{"compound": "R-3c AlF3(10-14) on top of P42/mnm SnO2(110), lattice match 3", "method": "r2SCAN+rVV10", "separation work [J m-2]": 1.70, "shortest nearest-neighbor distance across the interface [Å]": 1.84, "interfacial dipole [eV]": 2.10}
{"compound": "Fm-3m Rh(100) on top of Pm-3m LaPd3(100), lattice match 2", "method": "r2SCAN+rVV10", "separation work [J m-2]": 3.92, "shortest nearest-neighbor distance across the interface [Å]": 2.56, "contact potential difference (CPD) [eV]": 0.293}
{"compound": "Fm-3m PbTe(110) on top of F-43m ZnSe(110)", "method": "r2SCAN+rVV10", "separation work [J m-2]": 0.298, "shortest nearest-neighbor distance across the interface [Å]": 2.71, "interfacial dipole [eV]": -0.475}
{"compound": "P42/mnm MoO2(101) on top of F-43m ZnSe(110)", "method": "r2SCAN+rVV10", "remark": "this method failed a lab check: work of separation", "separation work [J m-2]": 0.580}
{"compound": "P-3m1 SrMg2Sb2(0001) on top of P-3m1 La2O3(01-11), lattice match 2", "method": "r2SCAN+rVV10", "separation work [J m-2]": 1.01, "shortest nearest-neighbor distance across the interface [Å]": 1.99, "interfacial dipole [eV]": 1.33}
{"compound": "P63/mmc Re(0001) on top of Fm-3m PbF2(111)", "method": "r2SCAN+rVV10", "remark": "this method failed a lab check: work of separation", "separation work [J m-2]": 0.839}
{"compound": "P-4m2 CdZnTe2(100) [zincblende (110)] on top of F-43m ScPtSb(110)", "method": "r2SCAN+rVV10", "separation work [J m-2]": 1.45, "shortest nearest-neighbor distance across the interface [Å]": 2.62, "interfacial dipole [eV]": -0.0737}
{"compound": "P42/mnm RuO2(101) on P63/mmc Ta2AlC(0001)", "method": "r2SCAN+rVV10", "separation work [J m-2]": 5.45, "shortest nearest-neighbor distance across the interface [Å]": 2.00, "contact potential difference (CPD) [eV]": 0.160}
{"compound": "P212121 BaGeO3(001) on top of P42/mnm TiO2(100)", "method": "r2SCAN+rVV10", "separation work [J m-2]": 1.07, "shortest nearest-neighbor distance across the interface [Å]": 1.97, "interfacial dipole [eV]": -3.21}
{"compound": "Fm-3m VN(100) on top of Pmc21 ScAlN2(100) [wurtzite (11-20)]", "method": "r2SCAN+rVV10", "remark": "this method failed a lab check: work of separation", "separation work [J m-2]": 1.79}
{"compound": "R-3m PdCoO2(01-12) on top of F-43m CdTe(110), lattice match 2", "method": "r2SCAN+rVV10", "remark": "this method failed a lab check: work of separation", "separation work [J m-2]": 0.573}
{"compound": "Cmcm MgTi2O5(023) on top of Cmcm Ta3N5(023)", "method": "r2SCAN+rVV10", "separation work [J m-2]": 2.48, "shortest nearest-neighbor distance across the interface [Å]": 1.95, "interfacial dipole [eV]": -0.704}